Computed values

[DFT-r2SCAN] BaRh2B2H [I4/mmm]: density = 7.27 g/cm³, decomposition energy (negative if stable) = 62 meV per atom, E_coh per atom = 5.11 eV/atom, total DOS at the Fermi energy = 0.26 per eV per atom
[DFT-r2SCAN] HeMg12 [P-31m]: density = 1.72 g/cm³, E_coh per atom = 1.41 eV/atom, total DOS at the Fermi energy = 0.374 per eV per atom
[DFT-r2SCAN] NdRh4B4 [P42/nmc]: density = 9.29 g/cm³, decomposition energy (negative if stable) = 49 meV per atom, total DOS at the Fermi energy = 0.52 per eV per atom
[DFT-r2SCAN] DyThAsS2 [Pnma]: density = 7.48 g/cm³, decomposition energy (negative if stable) = 84 meV per atom
[DFT-PBE] SrNb2CN2 [P-3m1]: density = 6.85 g/cm³, decomposition energy (negative if stable) = 90 meV per atom, E_coh per atom = 6.50 eV/atom, total DOS at the Fermi energy = 0.19 per eV per atom
[r2SCAN+rVV10] paraelectric lead bismuth niobate: density = 8.49 g/cm³, decomposition energy (negative if stable) = 23 meV per atom, E_coh per atom = 5.58 eV/atom
[DFT-r2SCAN] PaPt3Ge [P4/nmm]: density = 15.93 g/cm³, decomposition energy (negative if stable) = 83 meV per atom, E_coh per atom = 6.28 eV/atom, total DOS at the Fermi energy = 0.73 per eV per atom
[r2SCAN+rVV10] TlBrCl [I41]: density = 5.38 g/cm³, decomposition energy (negative if stable) = 15 meV per atom, E_coh per atom = 2.59 eV/atom